Calculated properties

According to HISS, cubic ordered Mg0.5Zn0.5Lu in No. 225 has a C44 of 56.88 GPa, a Poisson's ratio (Hill) of 0.222, a polycrystalline longitudinal sound velocity of 3.687 km/s, a transverse sound velocity vt of the polycrystalline aggregate of 2.203 km/s and a θD from elastic constants of 253.0 K.